Simulation summary

At the r²SCAN+DMFT at 600 K with a fixed double counting level, Fe3Ge2 in #166 (double counting: fixed, kelvin: 600) shows a magnetic-ion contribution to the states at the poorer edge of the DMFT gap (0 if there is no gap or a wide band sets it) of 0.00 %.
According to hybrid DFT (HSE06), BaLa2O4 in #62 has a calculated smallest direct band-gap energy Eg,dir of 4.62 eV and a calculated fundamental gap including spin–orbit effects of 4.51 eV.
At the DFT (r2SCAN) level, the La3BiO6(21-1) surface in #11 shows a semi-local DFT ionization potential (IP) of 5.57 eV and a depth of the conduction band minimum below the vacuum level in semilocal DFT of 2.35 eV.
At the r²SCAN+U, at the ground state's structure level, KNa2GdBr6 in #4 shows a predicted Ce³⁺ 5d level position below the host CBM of 0.89 eV.
According to r²SCANh, Er3Cu3Sb4 in I-43d has a V/N of 21 A^3/atom.
According to r²SCAN+rVV10, HfZr2Si2 in P4/mbm has a V/N of 18 A^3/atom.
According to DFT (r2SCAN), CuGeF6 in I4/mmm has a calculated smallest direct band-gap energy Eg,dir of 0.89 eV.
According to HSE06, on the structure from r²SCAN+U, SrNi2(AsO4)2 in #148 has a clamped-ion dielectric permittivity ε(∞) of 3.39.